Computed values

We ran r2SCAN on Lu3GaSiGe3O14 (C2/m) and found that its me* is 0.39 mₑ.